First-principles data

hexagonal CdSe, pressurized to 1 GPa | HSE06@PBE | calculated energy band gap 1.5 eV; vs lab value: CdSe (hexagonal, P63mc) at ambient pressure: band gap = 1.7 eV
CrB-type NiB, biaxial ε<sub>∥</sub> = -2.4%, (100) plane | revPBE | calculated energy band gap 0.0 eV; vs lab value: unstrained NiB (Cmcm): band gap = 0 eV (metallic, no gap)
cubic CeO<sub>2</sub>, biaxial ε<sub>∥</sub> = +1.5%, (001) plane | HSE | calculated energy band gap 3.4 eV; vs lab value: unstrained CeO2 (cubic, Fm-3m): band gap = 3.2 eV
BaAu5 in P6/mmm | GGA-PBE | calculated energy band gap 0.0 eV; vs lab value: band gap = 0 eV (a metal, no gap)
AlB2-type ScB<sub>2</sub>, biaxial ε<sub>∥</sub> = +0.8%, (10-10) plane | optB88-vdW | calculated energy band gap 0.0 eV; vs lab value: unstrained ScB2 (P6/mmm): band gap = 0 eV (a metal, no gap)
ordered Ge<sub>0.5</sub>Si<sub>0.5</sub>O<sub>2</sub> in Cmmm | r²SCAN | calculated energy band gap 4.0 eV
CuAu-I Ga<sub>0.5</sub>Al<sub>0.5</sub>As, ε_[001] = -2.4%, uniaxial | GW (G₀W₀@PBE) | calculated energy band gap 1.7 eV
ZrSiC2 in R3m, +1.5% uniaxial strain along [0001] | GW (G₀W₀@PBEsol) | calculated energy band gap 1.3 eV